Crystal; Symmetry; System; measured; Theory; Remark; Result
WMo4S5Se5; Cm; sheet, 1 layer; -; r2SCAN+D3(BJ); -; theoretical band gap 1.69 eV
Pd5Cu2Sb; I4/mmm; (100) surface, 4.0 Å film; -; HSE06; -; work function 4.59 eV
aluminium; I4/mmm; substitutional Cd dopant (Cd_Al), substituted fraction x = 1/36; -; r2SCAN; -; "lattice constant a 2.820 Å; lattice constant c 4.042 Å; mean distance from the doped site to its 12 nearest neighbours 2.884 Å; change in volume per atom 1.279 %"
Ba3MgAg2; P4/mmm; (110) surface, 11.4 Å film; -; HISS; -; work function 2.36 eV
ZnHg3CdTe5; Imm2; (100) facet, d_slab = 6.8 Å; -; vdW-DF-cx; -; ionization potential 5.03 eV
PtRu; P-6m2; (11-20) facet, d_slab = 6.9 Å; -; r2SCAN; -; work function 5.01 eV
Sc2PBi; R-3m; Zr on the Sc site (Zr_Sc), substituted fraction x = 1/14; -; optB88-vdW; doubtful: it includes the strain energy of another functional's geometry; substitution energy 0.57 eV
potassium hexabromoiridate; Fm-3m; (111) facet, d_slab = 17.6 Å; -; PBEsol; -; work function 5.81 eV
Cr2Nb2HfN5; R3m; Co on the Cr site (Co_Cr) (site 1 of 2), substituted fraction x = 1/8; -; r2SCAN; doubtful: the cells may differ in a second way, such as a distortion that only some of them made, so their differences needn't come from the stated change; substitution energy 0.73 eV
PdNi2S4; I41/amd; Mn substituting for Ni, 1 in 8; -; AM05; -; "density of states within about 0.4 eV of the Fermi level 0.541 states/eV per atom; spin polarisation near the Fermi level -8.03 %; net spin moment of the cell 1.827 μB; largest spin moment on one atom 1.988 μB"
MgBa2AsSb; Cmc2_1; (100) facet, d_slab = 4.7 Å; -; PET-MAD-S 1.6 (machine-learned potential); -; surface energy 0.53 J/m2
Ru2NiCu; P4/mmm; (110) surface, 3.6 Å film; -; HSE06; -; work function 4.54 eV
Co2Ir3W; -; thin film exposing the (110) face, roughly 8 angstroms thick, using the ordered phase's crystallographic axes; -; HSE06; -; magnetic moment 0.81 μB/atom
La5CS4; I4/m; -; -; HSE06; -; theoretical band gap 0.00 eV
SrHgO2; R-3m; -; -; r2SCAN; -; electron effective mass 0.59 m_e
Sn2PtLa; P2_1/m; Al on the Sn site (Al_Sn) (site 1 of 3), substituted fraction x = 1/16; -; PET-OMat-S (machine-learned potential); -; substitution energy -0.25 eV
Y3ScO6; R-3; K substituting for Sc (site 1 of 2), 1 in 4; -; PBEsol; -; "net spin moment of the cell 2 μB; largest spin moment on one atom 0.192 μB"
Ca2SrTe3; Immm; -; -; LDA; -; lowest optical phonon at the zone centre (negative if imaginary) 65.41 cm⁻¹
GaAl3Cu8Nb4; I4/mmm; -; -; r2SCAN; -; "density of states within about 0.4 eV of the Fermi level 0.509 states/eV per atom; energy of mixing from NbCu2Al and NbCu2Ga in the P4/mmm structure -0.511 meV/atom"
BiCuO3; P2_1/c; (001) facet, d_slab = 12.6 Å; -; r2SCAN; -; surface energy 0.37 J/m2
Au7AgGa2Sb2; I4/mmm; neutral C interstitial, 24-atom cell; -; TM; -; density of states within about 0.4 eV of the Fermi level 0.376 states/eV per atom
AlGaBAs3; Pm; -; -; TM; -; hole mass (harmonic mean over directions) 0.197 m_e
hexagonal lanthanum sesquioxide; -; -; Debye temperature 433 K; PBEsol; -; "elastic constant C44 64.19 GPa; Poisson's ratio (Hill average) 0.342; longitudinal speed of sound in a polycrystal 5.178 km/s; transverse speed of sound in a polycrystal 2.538 km/s; elastic Debye temperature 337.0 K"
TaMo2TiSi4; Pmm2; neutral Si vacancy (V_Si) (next to 4 Mo, 6 Si, 1 Ta and 1 Ti), 32-atom supercell, elemental reference states; -; r2SCAN; -; formation energy 1.90 eV
Sc3Ru2In3; P31m; neutral In interstitial, 24-atom cell; -; r2SCAN; -; largest shift of a host atom 0.357 Å
GaZnCuIr; I-4m2; (100) facet, d_slab = 9.5 Å; -; PBEsol; -; theoretical band gap 0.00 eV
Zn3Au2Ni; P4/mmm; (110) facet, d_slab = 8.5 Å; -; r2SCAN+rVV10; -; theoretical band gap 0.00 eV
La2Sr; P-3m1; (10-10) facet, d_slab = 6.6 Å; -; HSE06; doubtful: it includes the strain energy of another functional's geometry; surface energy 0.63 J/m2
In2Au5Pd; Pbam; Zn on the In site (Zn_In), x_Zn = 6.25%; -; r2SCAN; -; density of states within about 0.4 eV of the Fermi level 0.316 states/eV per atom
Ca3Hg2As4; C2/m; -; -; r2SCAN; -; mean distance from As to its 6 nearest neighbours 2.914 Å
ZrCuTlSe3; Cmcm; (110) facet, d_slab = 3.7 Å; -; HSE06; -; electron affinity 3.94 eV
Ge2N2O; Cm; Ir on the Ge site (Ir_Ge), substituted fraction x = 1/12; -; MS-B86bl; -; "net spin moment of the cell 1 μB; largest spin moment on one atom 0.557 μB"